{"formula": "reaction Ru(dmbd)(CO)3* → Ru(CO)3* + dmbd* on Al-terminated RuAl(100) precovered with 4.3 C2H5 per nm²", "case": "1.61 nm² cell, dmbd: 2,3-dimethylbutadiene", "xc": "rev-vdW-DF2", "remark": "a lower path may have been missed; DFT didn't follow the whole path", "Ru-C distance in the transition state (breaking bond) [Å]": 3.13, "magnitude of the transition state's imaginary frequency (rigid slab) [cm-1]": 190, "net Bader charge on the adsorbate in the transition state [e]": -1.41, "zero-point correction to the forward barrier [eV]": -0.10}
{"formula": "the reaction Ru(hfac)2(CO)2* + O* → Ru(hfac)2(CO)* + CO2* on Ru(0001)", "case": "hfac: hexafluoroacetylacetonate", "xc": "rev-vdW-DF2", "remark": "a lower path, on which other bonds change too, may exist", "Ru-C distance in the transition state (breaking bond) [Å]": 2.14, "C-O distance in the transition state (forming bond) [Å]": 1.66, "magnitude of the transition state's imaginary frequency (rigid slab) [cm-1]": 380, "net Bader charge on the adsorbate in the transition state [e]": -2.10, "zero-point correction to the forward barrier [eV]": 0.02}